We ran DFT-LDA on hexagonal HfTa2NbN4 [P-6m2, #187] (ordered, space group P-6m2, 20% unlike pairs) (remark: doubtful: it includes the strain energy of another functional's geometry) and found that its E_form is -1.67 eV/atom.
When rhombohedral MgZnO2 [R-3m, #166] (uniaxial [0001] strain of +3%) is calculated with rigid-ion Morse (force field), the strain-induced change in total energy is 7.373 meV atom⁻¹ and the σ (uniaxial, tension positive) is 8.595 GPa.
When hexagonal Na3Sb (under 1.5 GPa) is calculated with HSE06@PBE, the theoretical band gap E_g is 1.22 eV. When Na3Sb (hexagonal, P63/mmc) is measured, the band gap is 1.1 eV (n-type photocathode).
When tetragonal MgY2GeO6 [P4/mmm, #123] (lattice fixed to that of MgLa2GeO6) is calculated with DFT (PBE), the theoretical band gap E_g is 2.56 eV.
We ran r2SCAN meta-GGA on BaTaO3 [Pm-3m] and found that its V/N is 13.7 Å³ per atom.
When an isolated sheet of SbNbTe4 (uniaxial strain of +1% in the sheet plane, transverse to the shortest primitive vector) is calculated with PET-OMat-S (machine-learned potential), the strain-induced change in total energy is 0.275 meV atom⁻¹ and the σ_2D (uniaxial, tensile positive) is 0.215 N/m.
When L12 ScPt3 [Pm-3m] is calculated with optB88-vdW, the elastic tensor component C44 is 114.8 GPa, the ν_H is 0.299, the polycrystalline longitudinal sound velocity is 4.488 km/s, the transverse elastic wave velocity in the polycrystal is 2.402 km/s and the θ_D from the mean sound velocity is 316.0 K.
When tetragonal LiTl3Ga3Bi [P4mm, #99] (+1.2% [110]/[001] shear strain) is calculated with DFT (PBEsol), the strain-induced change in total energy is 0.070 meV atom⁻¹ and the τ_shear is 0.173 GPa.